DFT results

We ran a learned potential, quasi-harmonic to first order, on a structure that the potential relaxed and DFT didn't on Nb<sub>2</sub>Zr<sub>3</sub>Si<sub>3</sub>C (space group P6<sub>3</sub>/mcm) and found that its thermal expansion along c at 300 K by a learned potential is 8.6 10⁻⁶/K.